DFT results

amorphous InGaZnO_x (In/Ga/Zn molar ratio 1/1/2), O atom (bonded to 1 In, 1 Ga and 2 Zn; 3.02 Å from the defect) at interstitial H (charge -1; as a hydroxyl; nearest metals In at 2.5 Å, In at 2.6 Å, In at 2.8 Å, Zn at 2.8 Å and Ga at 3.0 Å) by r2SCAN (remark: not checked against measurements; a learned potential made the glass; metals trap two of the electrons, and in HSE06 such forms are almost never as stable as charge +1; includes a lasting rearrangement of the glass; without the cell's charged background, about 0.2 eV higher per unit of positive charge; with the core hole its sign may differ) → O 1s binding energy shift in the initial-state approximation, relative to the O mean in the pristine film 0.33 eV, initial-state O 1s core-level binding energy shift relative to the same atom in the defect-free structure 0.14 eV
α-aluminum oxide, point defect Ge_Al, defects of charge +1 at 1×10²⁰ cm⁻³, 300 K, single-mode relaxation time approximation, no scattering by free electrons or holes by PBEsol (partly with r2SCAN force constants) + T-matrix and Boltzmann transport (remark: the same calculation in r2SCAN missed its lab check on dopants that give free carriers; the defect's scattering is probably a little low) → ν at 50% cumulative κ_L 4.4 THz, MFP at the 50% point of the phonon thermal conductivity accumulation function 48 nm
monoclinic HfO2 (space group P21/c), Au on Hf's site, net spin 0 μB at charge -3 and 1 μB at charge -4 by HISS (remark: it has rearranged away from the named sites; one charge is never the lowest (negative U); the host also self-traps holes; such values missed their lab check) → emission linewidth at 0 K for hole capture by the -4 charge state 0.51 eV
a Si dangling bond (backed by three C) with P in place of the Si near the interface of SiO2 on the polar faces of 4H-SiC (model 3), 0.7 Å into the 4H-SiC from interface 1, the Si face, (0001), of 4H-SiC against SiO2 by HSE06 (remark: one site in one model; not checked against measurements) → passivation reaction energy (negative if exothermic) exchanging atoms with black P and Si (Fermi level at mid-gap of 4H-SiC) -0.30 eV